## NiZn2Al6 (space group P-62m), (10-10) surface, 6.0 Å film
HSE12s results
mean density of states in a window of roughly ±0.2 eV centred on EF: 0.291 states/eV per atom